Formula & System & Theory & Remark & Harmonic vibrational frequency [1/cm] & Harmonic freq. (deuterated, H → D) [1/cm] \\
\hline
alpha-cristobalite SiO2 (101) surface carrying 4.9 × 10¹⁴ single silanols/cm² & band of the Si-O stretch of OH bonded to Hf and Si (one mode per cell) at the reacting site before the step O-HfCl3* + iPrOH → O-HfCl2(OiPr)* + HCl (earlier: HfCl4 binds at O-H and loses Cl as HCl), slab model with a cell area of 1.6 nm² & r2SCAN+rVV10 & such values missed their lab check in r2SCAN+rVV10; less sure, as it couples to atoms that were held & 830 & 808 \\